DFT results

| compound | case | method | remark | thermochemical reaction threshold ΔE(0 K) [eV] |
|---|---|---|---|---|
| gas-phase dissociative ionization e⁻ + ZrCp(OH)3 → Zr(OH)3⁺ + Cp + 2 e⁻ | - | ωB97M-V//ωB97X-D3(BJ) | not checked against measurements | 10.27 |
| gas-phase dissociative ionization e⁻ + PdCp(OH) → Pd(OH)⁺ + Cp + 2 e⁻ | - | PBE0-D3(BJ)//ωB97X-D3(BJ) | not checked against measurements; a ground state's spin is unsure | 11.11 |
| gas-phase ion-pair formation e⁻ + Mo(iPrCp)2H2 → Mo(iPrCp)H2⁺ (rearranged) + iPrCp⁻ + e⁻ | - | PBE0-D3(BJ)//ωB97X-D3(BJ) | not checked against measurements | 9.57 |
| gas-phase dissociative ionization e⁻ + ZnCl(OtBu) → Zn(OtBu) + Cl⁺ + 2 e⁻ | - | B2GP-PLYP-D3(BJ)//ωB97X-D3(BJ) | not checked against measurements | 17.32 |
| the gas-phase dissociative ionization e⁻ + GeCl3(acac) → GeCl2(acac) + Cl⁺ + 2 e⁻ | acac: acetylacetonato | r2SCAN-D4//ωB97X-D3(BJ) | not checked against measurements | 16.38 |
| gas-phase ion-pair formation e⁻ + YCl2(OMe) → YCl2⁺ + OCH3⁻ + e⁻ | - | PBE0-D3(BJ)//ωB97X-D3(BJ) | not checked against measurements | 10.04 |
| e + FeH(CO) → CO + FeH+ + 2e (dissociative ionization, gas phase) | - | ωB97M-V//ωB97X-D3(BJ) | not checked against measurements | 8.74 |
| dissociative electron attachment to gas-phase MnOF yielding F⁻ and MnO | - | CCSD(T)//ωB97X-D3(BJ) | not checked against measurements | 1.53 |
| the gas-phase dissociative electron attachment e⁻ + SiPh(OMe)3 → Si(OMe)3 + Ph⁻ | - | B2GP-PLYP-D3(BJ)//ωB97X-D3(BJ) | not checked against measurements | 3.55 |
| gas-phase ion-pair formation e⁻ + AlH2(nBu) → AlH2⁻ + nBu⁺ (rearranged) + e⁻ | - | B2GP-PLYP-D3(BJ)//ωB97X-D3(BJ) | not checked against measurements | 9.37 |
| gas-phase dissociative electron attachment e⁻ + Mo(iPrCp)2 → Mo(iPrCp) + iPrCp⁻ | - | PBE0-D3(BJ)//ωB97X-D3(BJ) | not checked against measurements | 3.77 |
| dissociative electron attachment to gas-phase GaHFCl yielding Cl⁻ and GaHF | - | B2GP-PLYP-D3(BJ)//ωB97X-D3(BJ) | not checked against measurements | 0.81 |